DFT results

GaAlPSb [Pmm2] was studied in PBEsol, where its G_Hill equals 37.14 GPa, its Young's modulus (Voigt–Reuss–Hill average) equals 93.80 GPa, its Voigt-Reuss-Hill Poisson ratio ν_VRH equals 0.263, its empirical Vickers hardness estimate equals 5.608 GPa and its longitudinal acoustic velocity (polycrystalline average) equals 5.209 km s⁻¹.
TaTe₄ [P4/mcc] was studied in PBEsol, where its incompressibility equals 40 GPa.
Within r2SCAN+D3(BJ), ZrReS₂Te₂ [P-6m2] is found to have a magnetic moment of 0.06 μB per atom.
As measured, Mo (Im-3m) has a C44 of 109.2 GPa (bcc, 298 K). Within revPBE, body-centered cubic Mo is found to have a single-crystal elastic constant C44 of 103.5 GPa.
HfMoCN [P3m1] was studied in PBE, where its DOS within ~0.2 eV of E_F equals 0.374 states/eV per atom, its mean magnitude of the group velocity on the Fermi surface equals 3.467 10⁵ m/s, its Drude plasma energy ħω_p averaged over directions equals 3.451 eV, its in-plane Drude plasma frequency equals 4.146 eV, its free-carrier plasma energy in the c direction equals 1.157 eV and its (ρλ)_avg over directions equals 16.38 10⁻¹⁶ Ω m².
YInN2 [P4/mmm] was studied in PBEsol, where its ΔE_f equals -0.83 eV atom⁻¹.
Ge₅Si₃ [P3m1] was studied in GFN1-xTB (tight binding) (remark: without LO-TO splitting), where its maximum zone-center phonon frequency (no LO-TO splitting) equals 430 cm⁻¹.
Al₄SbPAs₂ [Pm] (-2% (001) biaxial strain) was studied in PBE, where its mean atomic volume equals 23.7 Å^3/atom.